DFT results

As1 Cd1 H1 Zn1 (R-3m) / HSE06 hybrid DFT / theoretical minimum direct band gap 1.784 eV
Ca2 O6 Sb1 Sc1 (Fm-3m) / QSGW / theoretical minimum direct band gap 6.961 eV